According to r2SCAN, NbAl2 (No. 191) has a resistivity times mean free path, ρλ (in the basal plane) of 12.17 10⁻¹⁶ Ω m² and a resistivity times mean free path, ρλ (along c) of 10.06 10⁻¹⁶ Ω m². At the PBEsol level, TiMoC (No. 156) shows a resistivity times mean free path, ρλ (in the basal plane) of 19.07 10⁻¹⁶ Ω m² and a resistivity times mean free path, ρλ (along c) of 17.74 10⁻¹⁶ Ω m². According to r2SCAN, gamma TiAl (at 4 GPa) has a resistivity times mean free path, ρλ (in the basal plane) of 8.306 10⁻¹⁶ Ω m² and a resistivity times mean free path, ρλ (along c) of 10.44 10⁻¹⁶ Ω m². According to PBEsol, Ti2Ag (I4/mmm) has a resistivity times mean free path, ρλ (in the basal plane) of 16.03 10⁻¹⁶ Ω m² and a resistivity times mean free path, ρλ (along c) of 9.929 10⁻¹⁶ Ω m². At the PBEsol level, NbVC2 (No. 156) (on the lattice of NbSiC2) shows a resistivity times mean free path, ρλ (in the basal plane) of 11.39 10⁻¹⁶ Ω m² and a resistivity times mean free path, ρλ (along c) of 4.860 10⁻¹⁶ Ω m². At the RPBE level, TiN (+2% uniaxial strain along [111]) shows a resistivity times mean free path, ρλ (in the basal plane) of 6.059 10⁻¹⁶ Ω m², a resistivity times mean free path, ρλ (along c) of 6.450 10⁻¹⁶ Ω m², an energy relative to the unstrained cell of 4.618 meV/atom and a uniaxial stress, positive in tension of 7.919 GPa. At the PBEsol level, hcp Ag (started as hcp) shows a resistivity times mean free path, ρλ (in the basal plane) of 7.934 10⁻¹⁶ Ω m², a resistivity times mean free path, ρλ (along c) of 8.743 10⁻¹⁶ Ω m² and an energy relative to the fcc structure of 4.61 meV/atom. At the r2SCAN level, AlNbCN (No. 156) shows a resistivity times mean free path, ρλ (in the basal plane) of 11.54 10⁻¹⁶ Ω m² and a resistivity times mean free path, ρλ (along c) of 18.59 10⁻¹⁶ Ω m². According to r2SCAN, fcc La (Fm-3m) (-1% biaxial strain in the (001) plane) has a resistivity times mean free path, ρλ (in the basal plane) of 7.879 10⁻¹⁶ Ω m², a resistivity times mean free path, ρλ (along c) of 7.620 10⁻¹⁶ Ω m², an energy relative to the unstrained cell of 0.628 meV/atom and a mean in-plane stress, positive in tension of -0.322 GPa. At the PBEsol level, ZrTaB2 (No. 123) (on the lattice of ZrTaC2) shows a resistivity times mean free path, ρλ (in the basal plane) of 9.348 10⁻¹⁶ Ω m² and a resistivity times mean free path, ρλ (along c) of 9.100 10⁻¹⁶ Ω m². At the PBE+D4 level, Al (+1.5% biaxial strain in the (001) plane) shows a resistivity times mean free path, ρλ (in the basal plane) of 4.977 10⁻¹⁶ Ω m² and a resistivity times mean free path, ρλ (along c) of 5.183 10⁻¹⁶ Ω m². At the AM05 level, delta′-NbN (No. 194) (+2.4% biaxial strain in the (0001) plane) shows a resistivity times mean free path, ρλ (in the basal plane) of 19.91 10⁻¹⁶ Ω m², a resistivity times mean free path, ρλ (along c) of 13.61 10⁻¹⁶ Ω m², an energy relative to the unstrained cell of 26.27 meV/atom and a mean in-plane stress, positive in tension of 16.29 GPa. According to PBEsol, Hf2CN (R3m) has a resistivity times mean free path, ρλ (in the basal plane) of 15.71 10⁻¹⁶ Ω m² and a resistivity times mean free path, ρλ (along c) of 14.85 10⁻¹⁶ Ω m². According to r2SCAN, VTaC2 (P-6m2) has a resistivity times mean free path, ρλ (in the basal plane) of 11.19 10⁻¹⁶ Ω m² and a resistivity times mean free path, ρλ (along c) of 5.749 10⁻¹⁶ Ω m². According to r2SCAN, cubic LaH2 (-1.5% biaxial strain in the (001) plane) has a resistivity times mean free path, ρλ (in the basal plane) of 16.80 10⁻¹⁶ Ω m², a resistivity times mean free path, ρλ (along c) of 17.86 10⁻¹⁶ Ω m², an energy relative to the unstrained cell of 2.024 meV/atom and a mean in-plane stress, positive in tension of -1.421 GPa. At the r2SCAN level, L10 AuCu (No. 123) shows a resistivity times mean free path, ρλ (in the basal plane) of 7.758 10⁻¹⁶ Ω m² and a resistivity times mean free path, ρλ (along c) of 8.965 10⁻¹⁶ Ω m².